First-principles data

Formula & System & Theory & Remark & Result \\
\hline
I4$_1$/amd Sn(100) on Fm$\bar{3}$m AcH$_2$(110) & - & r2SCAN+rVV10 & - & work of separation W$_{sep}$ 1.21 J/m²; shortest interatomic distance across the interface 3.20 Å; contact potential difference Φ(Sn) − Φ(AcH$_2$) 2.28 eV \\
Pm$\bar{3}$m Ba$_3$SnO(100) on Pnma Ca$_2$GeO$_4$(010) & - & r2SCAN+rVV10 & - & shortest interatomic distance across the interface 2.18 Å; interfacial dipole energy 0.89 eV \\
Sc$_5$Si$_3$/Si(001), with interfacial Hf & - & r2SCAN & - & specific interface energy γ$_i$ 0.63 J/m² \\
F$\bar{4}$3m CdSe(110)/P$\bar{4}$m2 AlInAs$_2$(100) [zincblende (110)] heterojunction & - & r2SCAN+rVV10 with HSE06 band edges & not checked against measurements & VBO (CdSe − AlInAs$_2$) -0.80 eV; CBO (CdSe − AlInAs$_2$) -0.81 eV \\
Lu$_3$Si$_5$/ZnTe(110) & - & r2SCAN with HSE06 band edges & this method failed a lab check: a barrier's change between two contacts on one III–V crystal; this method failed a lab check: a barrier's change between two nitrides or other such compounds on Si or Ge & φ$_{Bn}$ 0.99 eV; φ$_{Bp}$ 0.97 eV \\
ZrSe$_2$/HfSe$_2$ van der Waals heterostructure & - & r2SCAN+rVV10 & - & interface binding energy 13.79 meV Å⁻²; interface spacing 3.423 Å; interface dipole potential step 0.032 eV \\
Bi(0001) on C(001) (diamond structure) & - & r2SCAN+rVV10 & - & equilibrium interface separation d$_{eq}$ 2.14 Å \\
film of Co(0001) on ZrO$_2$($\bar{1}$11) (baddeleyite structure) & - & r2SCAN+rVV10 & - & equilibrium interface separation d$_{eq}$ 1.45 Å \\
film of Au(001) on AlF$_3$(10$\bar{1}$0) (rhombohedral trifluoride structure) & - & r2SCAN+rVV10 with HSE06 band edges & - & φ$_{Bn}$ 2.68 eV \\
KTaO$_3$/SrZrO$_3$ heterostructure grown on PrScO$_3$(001) & - & a dielectric-dependent hybrid + SOC & this method failed a lab check: barrier for electrons & CBO (SrZrO$_3$ − KTaO$_3$) 1.795 eV \\
Pd(111) contact to 1L α-In$_2$Se$_3$ (tetrahedral In down) & - & r2SCAN+rVV10 with HSE06 band edges & this method failed a lab check: a barrier's change between two contacts, against spectra & φ$_{Bn}$ 0.633 eV; φ$_{Bp}$ 0.905 eV \\
P2$_1$2$_1$2$_1$ Ag$_2$GeO$_3$(001) on P2$_1$/m Zn$_3$Mo$_2$O$_9$(10$\bar{2}$) & - & r2SCAN+rVV10 & - & work of separation W$_{sep}$ 1.05 J/m²; shortest interatomic distance across the interface 1.87 Å; interfacial dipole energy 0.41 eV \\
Al$_{0.8}$Ta$_{0.2}$O$_{1.7}$/4H-SiC insulator-semiconductor interface & - & r2SCAN with hybrid band edges & a learned potential made the glass & VBO (4H-SiC − Al$_{0.8}$Ta$_{0.2}$O$_{1.7}$) 2.682 eV \\
In(101) on ZnTiO3(0001) (ilmenite structure) & - & r2SCAN+rVV10 & - & equilibrium interface separation d$_{eq}$ 2.09 Å \\
Pm-3m LaMg(110) on I41/amd LuVO4(100) & - & r2SCAN+rVV10 & - & shortest interatomic distance across the interface 2.04 Å; interfacial dipole energy -1.28 eV \\
Pnma GeS(100) on P$\bar{3}$m1 SnS$_2$(0001) & - & r2SCAN+rVV10 & - & work of separation W$_{sep}$ 0.31 J/m²; shortest interatomic distance across the interface 3.24 Å; interfacial dipole energy -0.29 eV \\
MoSTe/GaS van der Waals heterostructure & - & HSE06 with r2SCAN's spin-orbit shift & - & theoretical E$_g$(GaS) 3.297 eV; theoretical E$_g$(MoSTe) 1.490 eV \\
WSi$_2$/6H-SiC(000$\bar{1}$) & - & r2SCAN & - & specific interface energy γ$_i$ 2.41 J/m² \\
Si→Se substitution at the TiSi(010)/Si(110) junction interface & 2D concentration of 1.59×10¹⁴ atoms per cm² & r2SCAN & an idealized interface; this method failed its lab check & barrier height for electrons (Φ$_B$,n) 0.21 eV; Φ$_{Bp}$ 0.57 eV \\
P4$_2$/nmc HfO$_2$(001) (distorted by relaxation) on Fm$\bar{3}$m TiC(100) & - & r2SCAN+rVV10 & this method missed its lab check & total (electronic + ionic) dielectric constant of the film's bulk phase along the interface normal 16.9; optical permittivity ε$_{opt}$ of the film material (bulk crystal, along the film normal) 4.48 \\
P2$_1$/m Pt$_6$Si$_5$(001) on Pmc2$_1$ AlGaN$_2$(010) [wurtzite (10-10)] & - & r2SCAN+rVV10 & this method failed a lab check: work of separation & work of separation W$_{sep}$ 2.25 J/m² \\
I4/m Nb$_5$Te$_4$(110) on P4/nmm LaCuOSe(100) & - & r2SCAN+rVV10 & - & shortest interatomic distance across the interface 2.16 Å; interfacial dipole energy 0.97 eV \\
Pnma Cs$_2$S(100)/I4$_1$/amd TiO$_2$(112) heterojunction & - & r2SCAN+rVV10 with HSE06 band edges & - & VBO (Cs$_2$S − TiO$_2$) 3.02 eV; CBO (Cs$_2$S − TiO$_2$) 2.65 eV \\
R3c BiAlO$_3$(11$\bar{2}$0)/F$\bar{4}$3m AlSb(110) heterojunction & - & r2SCAN+rVV10 with HSE06 band edges & - & VBO (BiAlO$_3$ − AlSb) -2.95 eV \\